First-principles data

3R-MoSSe (R3m) ((0001) biaxial strain, ε = +2%) was studied in PBE+D3(BJ), where its strain along the (0001) plane normal equals -1.145 %.
Within GGA-PBE, ordered HgS₀.₅Se₀.₅ (P3m1) ((0001) biaxial strain, ε = -3%) is found to have a strain along the (0001) plane normal of 2.514 %.
Within PBE+D3(BJ), HfZrNbS₆ (P3m1) ((0001) biaxial strain, ε = -2.4%) is found to have a strain along the (0001) plane normal of 0.722 %.
RuCu₄Al₁₀ (R3̄m) ((0001) biaxial strain, ε = +2.4%) was studied in GGA-PBEsol, where its strain along the (0001) plane normal equals -1.695 %.
ordered Hf₁.₅Zr₀.₅NbN₃ (P3m1) ((0001) biaxial strain, ε = +1.2%) was studied in r²SCAN, where its strain along the (0001) plane normal equals -1.079 %.
Within GGA-PBEsol, 4H-zinc sulphide (P6₃mc) ((0001) biaxial strain, ε = -0.75%) is found to have a strain along the (0001) plane normal of 0.486 %.
Within rev-vdW-DF2, ordered MoS₀.₅Te₁.₅ (P3m1) ((0001) biaxial strain, ε = +2%) is found to have a strain along the (0001) plane normal of -1.191 %.
Within GGA-PBE, PrTiO₃ (R3̄c) ((0001) biaxial strain, ε = +1%) is found to have a strain along the (0001) plane normal of -0.899 %.
Within GGA-PBE, Mo₄Te₃ (R3̄m) ((0001) biaxial strain, ε = -0.8%) is found to have a strain along the (0001) plane normal of 0.376 %.
4H-silicon carbide ((0001) biaxial strain, ε = -2.4%) was studied in GGA-PBEsol, where its strain along the (0001) plane normal equals 0.532 %.
ordered Sc₀.₅Ga₀.₅N (R3̄m) ((0001) biaxial strain, ε = +1%) was studied in GGA-PBE, where its strain along the (0001) plane normal equals -0.440 %.
Within PBE+D3(BJ), tellurium-I ((0001) biaxial strain, ε = +3%) is found to have a strain along the (0001) plane normal of -2.336 %.
MnB2 (P6/mmm) (-0.8% biaxial strain in the (0001) plane) was studied in GGA-PBEsol, where its strain along the (0001) plane normal equals 0.672 %.
Zr6NiTe2 (P-62m) (+3.6% biaxial strain in the (0001) plane) was studied in GGA-PBEsol, where its strain along the (0001) plane normal equals -3.165 %.
Within PBE+D3(BJ), HfPtSe₃Te (P3m1) ((0001) biaxial strain, ε = +1%) is found to have a strain along the (0001) plane normal of -0.879 %.
CoZnOTe (R3m) ((0001) biaxial strain, ε = +0.5%) was studied in GGA-PBE, where its strain along the (0001) plane normal equals -0.523 %.